Simulation summary

| Crystal | Space group | Case | Theory | Remark | Result |
|---|---|---|---|---|---|
| I atom transfer from adsorbed AlHI to the Al-terminated Ni2Al3(10-11) surface, leaving AlH* | - | - | harmonic transition-state theory on optB88-vdW//rev-vdW-DF2 | the same calculation in rev-vdW-DF2 missed its lab check on barriers; the saddle has no imaginary mode on a rigid slab | log₁₀ of the forward rate constant k_f (s⁻¹) at 200 °C 10.3; log₁₀ of the forward rate constant k_f (s⁻¹) at 300 °C 10.6; log₁₀ of the forward rate constant k_f (s⁻¹) at 400 °C 10.9; log10 of the reverse rate coefficient in s⁻¹ per surface site at 300 °C, for unit coverages of the reacting species 6.1 |
| monoclinic HfO2 | - | Y_Hf–C_O center, charge +2, spin 1/2, on the O site with 3 Hf at a mean 2.08 Å, about C1 symmetry, nucleus: Hf with 6 O at 2.06 to 2.22 Å and 1 C at 2.30 Å, 2.3 Å from the atom with the most spin | hybrid DFT (HSE06) | the isotropic part lacks core polarization | ¹⁷⁷Hf isotropic hyperfine parameter a_iso 39.6 MHz; ¹⁷⁷Hf dipolar HFC A_dip (A∥ = A_iso + 2A_dip) 11.7 MHz |
| solid Li4Rb4(OtBu)8 | - | molecular crystal structure, sp. gr. P21, primitive cell containing 2 f.u. | r²SCAN-D4//rev-vdW-DF2 | the same calculation in rev-vdW-DF2 missed its lab check on differences between like compounds | vibrationless sublimation energy Δ_subE at 0 K 145.1 kJ/mol; approximate solid-to-gas enthalpy change at 298 K (static energy change − 2RT) 140.2 kJ/mol; D4 dispersion correction to the static sublimation energy 109.0 kJ/mol |
| monoclinic (P21/c) Hf0.5Zr0.5O2 with La on 6.25% of the cation sites and H on 3.12% of the anion sites | - | stress-free, one quasi-random Hf15Zr15La2O62H2 cell | r²SCAN+rVV10 | - | effective coordination number of La 6.6; average length of bonds to La 2.335 angstrom; effective coordination number of Hf 6.7; average length of bonds to Hf 2.126 angstrom; effective coordination number of Zr 6.7; average length of bonds to Zr 2.141 angstrom |
| hexagonal GaN | - | F_i–Ca_Ga center, charge -1, spin 1/2, about C1 symmetry, nucleus: Ga with 4 N at 1.89 to 1.94 Å, 1.89 Å from the atom with the most spin | DD-PBE0 on HSE06 geometries | the isotropic part lacks core polarization | Fermi contact term for ⁶⁹Ga -118 MHz; ⁶⁹Ga anisotropic hyperfine parameter b (A∥ = a + 2b) 5.60 MHz |
| AlNi | Pm-3m | Cl-O complex (substitutional Cl and off-center substitutional O on two Ni sites), CsCl-type, supercell with 108 lattice sites, 5.27 Å apart after relaxation, sites 4.96 Å apart in the perfect lattice, no host neighbours in common, O next to 4 Al and 1 Ni atoms | RPBE on rescaled r²SCAN geometries | not checked against measurements; may include binding to the vacancy beside O; the interaction reaches far, so further shells and periodic images may matter | E_b (positive if bound) 0.124 eV |
| H interstitial in amorphous In-Ga-Zn-O (In:Ga:Zn = 2:1:2) | - | site average | r²SCAN + transition-state theory | a learned potential made the glass; not checked against measurements; leaves out hops that are too fast for the theory, which lowers the mean | lg(k/s⁻¹) of the lowest-barrier H⁺ hop to a different O at 400 °C, charge state +1 8.3 |
| MoBr2 surface species on tetragonal MoSi2(110) with Mo and Si in the outermost layer | - | - | optB88-vdW//rev-vdW-DF2 | the same calculation in rev-vdW-DF2 missed its lab check | formation energy relative to Mo(s), HBr(g) and H2(g) -2.74 eV |
| amorphous In-Ga oxide (In:Ga = 1:2) | - | O atom (bonded to 1 In and 2 Ga; 3.67 Å from the defect) at an O vacancy (charge +2; the missing O was bonded to 3 Ga; nearest metals Ga at 1.8 Å, Ga at 2.1 Å, Ga at 2.8 Å, In at 3.1 Å and Ga at 3.5 Å) | LAK on r²SCAN geometries | such values missed their lab check; a learned potential made the glass | nuclear quadrupole coupling constant C_Q of ¹⁷O 4.45 MHz |
| ZB AsGa | - | W_Ga, charge 0, spin 1/2, about D2d symmetry, nucleus: Ga with 4 As at 2.45 to 2.47 Å, 4.02 Å from the atom with the most spin, mean of 8 alike | r²SCAN on HSE06 geometries | the ground state is unsure | N↑ − N↓ in the atom's Voronoi cell 0.005 electrons |
| Pca2₁ Hf0.5Zr0.5O2 with La on 6.25% and Ta on 6.25% of the cation sites | - | Hf14Zr14La2Ta2O64 SQS (one configuration), (001) film strained biaxially by 0%, collective polarization reversal, anions crossing the cation planes, Pbcm-mediated | HSE06 on r²SCAN+rVV10 geometries | - | calculated E_gap (at the transition state) 5.2 eV |
| (010) YF3 | - | reaction Y* + 3 F* + 3 SiBr4(g) → Y vacancy + YBr3(g) + 3 SiFBr3(g) at a top Y atom (originally bonded to 8 F), lateral cell area of 1.66 nm² | rev-vdW-DF2//r²SCAN+rVV10 | r2SCAN+rVV10 missed its lab check on which materials etch | overall reaction energy, normalised to the number of atoms removed 4.37 eV |
| extra O atom at the dangling bond of a Si atom bound to three C atoms near the interface in model 3 of SiO2 on the (0001) and (000-1) faces of 4H-SiC | - | at a depth of 0.7 Å in 4H-SiC, measured from interface 1 between its Si face (0001) and SiO2 | hybrid DFT (HSE06) | one site in one model; this method missed its lab check | Fermi contact coupling of 17O at the atom carrying the most spin, charge state 0 -34.7 MHz |
| interstitial O near the interface of monoclinic HfO2(001) on amorphous SiO2 | - | 0.3 Å into the monoclinic HfO2 from interface 2, bonded to 2 O at charge +2, bonded to 2 Hf + 1 Si at charge -2 | hybrid DFT (HSE06) | one site in one model; a metastable level; this method missed its lab check | Fermi level above the amorphous SiO2 VBM at which charge states -1 and -2 have equal formation energy 2.82 eV; (-1/-2) charge transition level below the CBM of amorphous SiO2 4.65 eV |
| gaseous S(OtBu)2 | - | name: bis(tert-butoxo)sulfur | ωB97M-V without VV10//ωB97X-D3(BJ) | not checked against measurements | average static electronic dipole polarizability 19.4 Å³ |
| the aqueous oxidation of the Si-H bond of Si(SiH3)3-H (a cluster model of silicon) by H2O2 | - | 4 further explicit waters, etchant at 1 mol/L, multistep oxidation | ωB97M-V/C-PCM//B3LYP-D4 | this method missed its lab check | maximum Gibbs energy rise from the reactants or any minimum to a later transition state at 25 °C 148.5 kJ/mol; log10(k_Eyring/s⁻¹) per bond at 25 °C with 1 mol/L etchant -13.2 |